Task: estimate the hybrid DFT (HSE06) result for AgAlSiSe4 [I-4].
Answer: lowest optical-branch frequency at the BZ center (negative for an imaginary mode) 50.67 cm^-1

Q: What does HSE12s give for rutile vanadium dioxide (at 10 GPa)?
A: The largest local magnetic moment (spin contribution) is 0.875 μ_B.

Task: estimate the rev-vdW-DF2 result for LaScSi [P4/nmm] (remark: doubtful: it includes the strain energy of another functional's geometry).
Answer: formation energy from the elements -0.6 eV atom⁻¹

Q: What does GAM give for Sc2InGa3N6 [P-3m1]?
A: The volume is 11 Å3/atom.

Q: What does GFN1-xTB (tight binding) give for rock-salt titanium monocarbide [Fm-3m] (ε_[110] = +1.5%, uniaxial) (remark: without LO-TO splitting)?
A: The ω_max(Γ) is 391 cm^-1.

Task: estimate the hybrid DFT (HSE06) result for CaY2GeO6 [R-3].
Answer: lowest optical-branch frequency at the BZ center (negative for an imaginary mode) 161.4 cm^-1

Q: What does PET-OMAD-S (machine-learned potential) give for BaCuZnIn [R3m]?
A: The bulk modulus B is 43 GPa.

Task: estimate the DFT (r2SCAN) result for Cu5Ga [Cmmm] (biaxially strained by -1% in the (001) plane).
Answer: electronic DOS in a window of about ±0.2 eV centered on the Fermi energy 0.298 states/eV per atom, E(ε) − E(0) 1.372 meV atom⁻¹ and average in-plane stress (tensile positive) -1.434 GPa

Q: What does r2SCAN+D3(BJ)-ATM give for Ag2ScF5 [Immm]?
A: The calculated energy gap is 2.0 eV.

Task: estimate the DFT-PBEsol result for NbW2Au3 [P4/mmm].
Answer: Poisson's ratio νH in the Hill approximation 0.342, longitudinal wave velocity of the polycrystalline aggregate 4.461 km s⁻¹, polycrystalline shear wave velocity 2.186 km s⁻¹ and θD^el 288.3 K

Task: estimate the hybrid DFT (HSE06) result for Sr2Ag2PAs [P-6m2] (at 4 GPa) (remark: without LO-TO splitting).
Answer: ω_max(Γ) 247 cm^-1

Q: What does DFT-PBEsol give for Sr2YAgSe4 [P2/m] (at 2 GPa) (remark: without LO-TO splitting)?
A: The ω_max(Γ) is 202 cm^-1.

Q: What does DFT (r2SCAN) give for YScAsTe [R3m]?
A: The ρ(300 K) is 47 μΩ cm.

Task: estimate the DFT (r2SCAN) result for ordered ZnS0.2Te0.8 [I-4m2].
Answer: lowest optical-branch frequency at the BZ center (negative for an imaginary mode) 45.21 cm^-1, average κL at 300 K 9.563 W/(m K), κL (⊥ c, 300 K) 10.80 W/(m K) and directionally averaged lattice thermal conductivity at 300 K without isotope scattering 9.846 W/(m K)

Experimentally, unstrained SiO2 (phase not stated) has an electronic permittivity of 2.3 (square of refractive index). Experimentally, unstrained SiO2 (quartz) has a refractive index of 1.544 (white light).
Task: estimate the DFT (r2SCAN) result for moganite (silicon dioxide) (biaxially strained by +1% in the (010) plane).
Answer: lowest optical-branch frequency at the BZ center (negative for an imaginary mode) 58.90 cm^-1, average electronic part of the relative permittivity 2.350 and n_avg (long-wavelength limit, mean over directions) 1.533

Task: estimate the DFT (r2SCAN) result for GaAl5N5As [Cm].
Answer: average nearest-neighbor distance at the 4-coordinate N site 1.944 angstrom